An In<sub>P</sub> center in InP (charge +3, spin 1/2, about Cs symmetry, nucleus: In with 4 P at 2.54 to 2.61 Å, 5.8 Å from the atom with the most spin, mean of 2 alike) was studied in PBEsol on HSE06 geometries (remark: this charge is never the stable one; the isotropic part lacks core polarization), where its indium-115 isotropic HFC constant equals 69.2 MHz and its b(¹¹⁵In) (A∥ = a + 2b) equals 8.68 MHz.
Within DD-PBE0 on HSE06 geometries, an Ag<sub>In</sub> center in bixbyite In<sub>2</sub>O<sub>3</sub> (charge +1, spin 1/2, on the In site with 6 O at a mean 2.18 Å, about Ci symmetry, nucleus: In with 6 O at 2.12 to 2.26 Å, 3.37 Å from the atom with the most spin, mean of 2 alike) (remark: the isotropic part lacks core polarization) is found to have an indium-115 isotropic HFC constant of -50.6 MHz and a b(¹¹⁵In) (A∥ = a + 2b) of 0.73 MHz.
Within HSE06, the W<sub>In</sub>-Va<sub>In</sub> complex in InGaZnO<sub>4</sub> in P2/m (Ga and Zn ordered in rows, charge -1, spin 1/2, on the In site with 6 O at a mean 2.19 Å and the In site with 6 O at a mean 2.19 Å, about C1 symmetry, nucleus: In with 6 O at 2.15 to 2.25 Å, 3.35 Å from the atom with the most spin) (remark: sensitive to the k-mesh; the isotropic part lacks core polarization) is found to have an indium-115 isotropic HFC constant of 379 MHz and a b(¹¹⁵In) (A∥ = a + 2b) of 4.49 MHz.